Simulation summary

At the r²SCAN level, WLiAgO<sub>4</sub> in I-4 shows an E<sub>f</sub> of -1.87 eV atom⁻¹.
According to PBEsol, ZnNa<sub>2</sub>SiTe<sub>4</sub> in I-4 (remark: doubtful: it relaxed to a cell whose proportions differ from the given one's by over 8%) has an E<sub>f</sub> of -0.45 eV atom⁻¹.
According to PBEsol, Sn7Ge5Si2 in Cm has an E<sub>f</sub> of 0.06 eV atom⁻¹.
According to LDA, InIrSr in Pnma (remark: doubtful: it includes the strain energy of another functional's geometry) has an E<sub>f</sub> of -0.39 eV atom⁻¹.